{"compound": "Be2Au4O5(OH)3F3", "space_group": "P2_1/m, monoclinic", "method": "r2SCAN+rVV10", "mean atomic volume [A^3/atom]": 10.7}
{"compound": "AgBi12Ga11O48", "space_group": "C2/m, monoclinic", "system": "no spin", "method": "HSE06", "mean atomic volume [A^3/atom]": 11.7}